hexagonal Co-Sn compound CoSn (P6_3/mmc) | DFT-r2SCAN | D(EF): 0.390 states/eV per atom | mean carrier speed at the Fermi energy: 7.230 10⁵ m/s | spin polarization around the Fermi energy: 3.45 % | maximum site-projected spin moment: 1.209 μB
rhombohedral ordered Pb3P0.5As1.5 (R-3m), +1.5% (0001) biaxial strain, out-of-plane dimension fixed | rev-vdW-DF2 (remark: doubtful: the k-mesh, or the interpolation on it, may be too coarse) | D(EF): 0.192 states/eV per atom
bcc titanium | r2SCAN+SOC | D(EF): 2.080 states/eV per atom | mean carrier speed at the Fermi energy: 2.999 10⁵ m/s
NbPtS2Se2 (P2/m) | r2SCAN+D3(BJ) | D(EF): 0.675 states/eV per atom
tetragonal CdGeSe2 (I4/mcm) | rev-vdW-DF2 | D(EF): 0.440 states/eV per atom
hexagonal molybdenum mononitride (MoN) (P6_3/mmc) | LDA (VWN) | D(EF): 0.366 states/eV per atom
trigonal TaMoS2Se2 (P3m1) | LDA+SOC | D(EF): 0.446 states/eV per atom
tungsten (W) | DFT-PBEsol | D(EF): 0.453 states/eV per atom | mean carrier speed at the Fermi energy: 8.248 10⁵ m/s | Hill-averaged shear modulus GH: 157.7 GPa | VRH-averaged elastic modulus E: 407.4 GPa | C11: 548.6 GPa | C12: 213.8 GPa [experiment: shear modulus = 150 GPa, Young's modulus = 411 GPa (bcc), C11 = 523 GPa (bcc, single crystal, 298 K), C12 = 198 GPa (cubic, single crystal, 293 K)]
monoclinic Ru-Rh compound RuRh (P2/m) | DFT (LDA) | D(EF): 1.080 states/eV per atom
hexagonal cadmium telluride (CdTe) (P6_3/mmc) | DFT-PBEsol | D(EF): 0.252 states/eV per atom | mean carrier speed at the Fermi energy: 4.357 10⁵ m/s
hexagonal manganese telluride (MnTe) (P6_3/mmc), P = 4 GPa | WC | D(EF): 1.109 states/eV per atom | mean carrier speed at the Fermi energy: 2.542 10⁵ m/s | spin polarization around the Fermi energy: -34.76 % | maximum site-projected spin moment: 1.556 μB [experiment: MnTe (NiAs type, P63/mmc) at ambient pressure: ordered moment = 5 μB (for Mn)]
rock-salt zirconium nitride | DFT-PBEsol | D(EF): 0.327 states/eV per atom | mean carrier speed at the Fermi energy: 10.42 10⁵ m/s
W2NbC3 (P-3m1), on the lattice of Ta2NbC3 | DFT (LDA) | D(EF): 0.454 states/eV per atom
tetragonal Mg-Li-Ni-In compound Mg2LiNi3In2 (P-4m2) | DFT-PBE | D(EF): 0.488 states/eV per atom
ordered Zr0.5Ti0.5Se2, sheet, in-plane strain: +0.8%, biaxial | DFT-PBE | D(EF): 0.094 states/eV per atom | energy relative to the unstrained structure: 1.081 meV per atom | average in-plane stress (tensile positive): 0.553 N/m
trigonal SnReS3Se (P3m1) | MS2 | D(EF): 0.499 states/eV per atom | spin polarization around the Fermi energy: 16.28 % | maximum site-projected spin moment: 1.009 μB